{"formula": "bare (110)-oriented tungsten surface", "case": "surface W atom (bonded to H and 10 W, and to C of the adsorbate; level with the adsorbate-free surface's top heavy atom; one of 3 alike) beside reacted AlMe3 (split into CH3Al (on W) and 2 × CH3 (on W)), adsorption density 0.88 nm⁻²", "xc": "r2SCAN ΔSCF on r2SCAN+rVV10 geometries", "remark": "its lab check passed, but had no case like this; other products may be lower", "W 4f7/2 BE (vs. EF, one-point calibration to experiment) [eV]": 31.23, "W 4f7/2 binding energy shift relative to the substrate peak [eV]": -0.16, "initial-state W 4f7/2 chemical shift referenced to the substrate signal [eV]": 0.02, "ΔBE_final(W 4f7/2) vs. substrate peak [eV]": -0.18}